{"formula": "GdAl2Si2(11-20)", "sg": "P-3m1", "case": "4.2 Å film", "xc": "GGA-PBEsol", "mean nearest-neighbor separation [Å]": 2.556, "slab thickness between the outermost nuclei [Å]": 2.440, "shortest interatomic distance [Å]": 2.476}
{"formula": "ScHfN2(11-20)", "sg": "R-3m", "case": "6.3 Å film", "xc": "r²SCAN", "remark": "doubtful", "average DOS within approximately ±0.2 eV of the Fermi level [states/eV per atom]": 0.634}